Task: estimate the DFT (PBEsol) result for BaBiSbO₆ in P312 (remark: doubtful).
Answer: hole effective mass mh* harmonically averaged over directions 4.409 m_0

Q: What does DFT (LDA) give for Rb₂LaBiTe₂S₂ in P2/m (remark: doubtful)?
A: The hole effective mass mh* harmonically averaged over directions is 0.487 m_0.

Q: What does DFT (r2SCAN) give for Li₄OI₂ in I4/mmm (remark: doubtful)?
A: The hole effective mass mh* harmonically averaged over directions is 1.636 m_0.

Task: estimate the DFT (LDA) result for Li₂PbGeCl₆ in R3.
Answer: hole effective mass mh* harmonically averaged over directions 2.847 m_0